{"formula": "MgAuO2", "sg": "C2/m", "xc": "r²SCAN", "electron band mass [m_e]": 0.26}
{"formula": "C3BrN", "sg": "P2_1/m, no. 11", "case": "at 2 GPa", "xc": "HSE06+D3", "remark": "without LO-TO splitting", "highest-frequency Γ mode without LO–TO splitting [cm-1]": 2398}
{"formula": "ordered Hg0.5Zn0.5Se", "sg": "Pmn2_1, no. 31", "xc": "r²SCAN", "cell parameter a [Å]": 4.161, "lattice parameter b [Å]": 8.397, "c-axis lattice parameter [Å]": 5.919, "ρ [g/cm^3]": 6.808, "average nearest-neighbor distance [Å]": 2.501}
{"formula": "Lu2InSe", "sg": "R-3m, no. 166", "case": "on the lattice of Sc2InSe", "xc": "GGA-PBEsol", "bulk resistivity × MFP, basal plane [10⁻¹⁶ Ω m²]": 16.63, "ρ0 × λ (∥ c) [10⁻¹⁶ Ω m²]": 19.35}
{"formula": "BaAgZn2Ga", "sg": "Imm2, no. 44", "case": "at 1 GPa", "xc": "r²SCAN", "lowest q = 0 optical phonon frequency ν_opt (minus sign if imaginary) [cm-1]": 41.40}
{"formula": "ScAl3C3", "sg": "P6_3/mmc, no. 194", "xc": "r²SCAN", "remark": "without LO-TO splitting", "highest-frequency Γ mode without LO–TO splitting [cm-1]": 836}
{"formula": "Y2C electride", "sg": "R-3m", "case": "+1.5% shear strain between [11-20] and [1-100]", "xc": "PET-OMat-S (machine-learned potential)", "strain energy [meV/atom]": 0.762, "shearing stress [GPa]": 0.702}
{"formula": "MgSn5", "sg": "P-62m, no. 189", "xc": "TM", "volume per atom [Å^3/atom]": 24.7}
{"formula": "FeMn3Al4", "sg": "P4/mmm, no. 123", "xc": "r²SCAN", "magnetization M [μ_B/atom]": 1.07}
{"formula": "FeCo4Pd", "sg": "P2/m, no. 10", "xc": "optB88-vdW", "average DOS within approximately ±0.2 eV of the Fermi level [states/eV per atom]": 0.984, "spin polarization around the Fermi energy [%]": -71.12, "largest atomic spin magnetic moment [Bohr magnetons]": 2.698}
{"formula": "ordered Sc0.5Al0.5N", "sg": "Pmmm, no. 47", "xc": "DFT-LDA", "volume per atom [Å^3/atom]": 9.5}
{"formula": "lanthana", "sg": "R-3c, no. 167", "xc": "GGA-PBEsol", "E_form [eV atom⁻¹]": -3.43, "observed": "La2O3 (A-type, P-3m1): formation enthalpy = -1793.7 kJ/mol (298 K)"}